Task: estimate the SevenNet-0 (machine-learned potential) result for SrCdIn2Sn intermetallic (space group I4mm).
Answer: bulk modulus 32 GPa

Task: estimate the SCAN+rVV10 result for the barium strontium hafnium oxide BaSrHf2O6 (space group R3) (under an applied pressure of 5 GPa).
Answer: calculated band gap 5.1 eV

Task: estimate the r²SCAN result for ZrNi6Al (space group P4/mmm) (-1.5% biaxial strain in the (110) plane).
Answer: volume 12 Å³/atom

Task: estimate the r2SCAN+rVV10 result for the platinum nickel boride PtNiB2 (space group Pmn21).
Answer: density of states within about 0.2 eV of the Fermi level 0.344 states/eV per atom

Task: estimate the r²SCAN result for the magnesium platinum gold antimonide Mg4Pt3AuSb4 (space group P-43m).
Answer: shear modulus (Hill average) 39.75 GPa, Young's modulus (Hill average) 104.8 GPa, highest zone-centre vibration of the computed cell 248.0 cm⁻¹, Poisson's ratio (Hill average) 0.318, longitudinal speed of sound in a polycrystal 4.082 km/s and transverse speed of sound in a polycrystal 2.108 km/s

Task: estimate the r²SCAN result for behierite (BO4Ta) (remark: without LO-TO splitting).
Answer: highest zone-center phonon 1002 cm-1

Q: What does r2SCAN+SOC give for MgSc2Hf intermetallic (space group P4/mmm)?
A: The volume is 23 Å³/atom.

Task: estimate the PBE0 result for the barium palladium telluride BaPdTe (space group Cmcm).
Answer: volume 29 Å³/atom